Task: estimate the HSE06 result for triclinic C10H12Nd2O14 (No. 2) (remark: 4f levels left out).
Answer: calculated band gap 5.48 eV

Q: What does HSE06 give for CaPdGe (P-62m)?
A: The calculated band gap is 0.00 eV.